Calculated properties

compound, case, theory, remark, log10 of the zero-point-corrected reverse rate per second (at 125 °C), log10 of the zero-point-corrected reverse rate per second (at 400 °C)
a Si dangling bond (backed by three O) near the interface of SiO2 on Si0.75Ge0.25(001) strained to Si, "3.6 Å into the amorphous SiO2 from interface 2, total charge 0, reaction: Si• + NH3 → Si-NH2 + H", LC-ωPBE + transition-state theory with a kT/h prefactor, "one path at one site in one model; the bonds that change differ from those named; more than one step, with one saddle converged; the products have a lower arrangement; not checked against measurements", 7.5, 9.9